Simulation summary

| Crystal | Symmetry | Case | Method | Remark | Result |
|---|---|---|---|---|---|
| ThOI2 | R3m | neutral I vacancy (site 2 of 2), 28-atom cell | HSE06+D3(BJ) | doubtful | net spin magnetic moment per cell 1 Bohr magnetons |
| Al$_3$B$_2$P$_3$As$_2$ | R3m | neutral point defect V$_\text{Al}$ (next to 4 P), 70-atom cell | LDA | doubtful | net spin magnetic moment per cell 0.498 Bohr magnetons; largest local magnetic moment (spin contribution) 0.098 Bohr magnetons |
| cubic RbNiF3 | Pm-3m | Fe substituting for Ni, 1 in 6 | AM05 | doubtful: the moment doesn't fit the electron count, so bands are partly filled on this k-mesh | net spin magnetic moment per cell 2.377 Bohr magnetons; largest local magnetic moment (spin contribution) 3.630 Bohr magnetons |
| montebrasite (LiHAlPO5) | - | neutral Al vacancy (site 2 of 2), 36-atom supercell | r2SCAN | - | net spin magnetic moment per cell 3 Bohr magnetons |
| α-Na$_2$UO$_4$ | - | point defect Mg$_\text{Na}$, 1 in 8 | PBEsol | - | net spin magnetic moment per cell 1 Bohr magnetons; largest local magnetic moment (spin contribution) 0.199 Bohr magnetons |
| Mg4Zn3O7 | I4/mmm | Ag substituting for Zn (site 2 of 2), 6.67% Ag | r²SCAN+D3(BJ)-ATM | - | net spin magnetic moment per cell 1 Bohr magnetons; largest local magnetic moment (spin contribution) 0.413 Bohr magnetons |
| RbAgO$_2$ | Cmcm | point defect Cl$_\text{O}$, 1 in 16 | vdW-DF-C09 | - | net spin magnetic moment per cell 1 Bohr magnetons; largest local magnetic moment (spin contribution) 0.320 Bohr magnetons |
| MgTiCu$_4$ | P4/mmm | neutral point defect V$_\text{Ti}$, 24-atom cell | PBEsol | doubtful | net spin magnetic moment per cell 0.732 Bohr magnetons |
| Na$_2$LiScCl$_6$ | R3 | point defect Sr$_\text{Na}$ (site 2 of 2), 1 in 6 | TASK | - | net spin magnetic moment per cell 1 Bohr magnetons; largest local magnetic moment (spin contribution) 0.460 Bohr magnetons |
| YGaF$_6$ | Fm-3m | neutral point defect V$_\text{F}$, 32-atom cell | r²SCAN+rVV10 | - | net spin magnetic moment per cell 1 Bohr magnetons; largest local magnetic moment (spin contribution) 0.153 Bohr magnetons |
| ZnS | Cm | point defect Ru$_\text{Zn}$ (site 3 of 5), 1 in 15 | r2SCAN | doubtful: a missing or small moment may come from starting with too little spin, or none | net spin magnetic moment per cell 2 Bohr magnetons; largest local magnetic moment (spin contribution) 1.306 Bohr magnetons |
| SrCaSn$_2$O$_6$ | Pmn2$_1$ | vanadium substitutional on Sn, 1 in 8 | r2SCAN | - | net spin magnetic moment per cell 1 Bohr magnetons; largest local magnetic moment (spin contribution) 0.857 Bohr magnetons |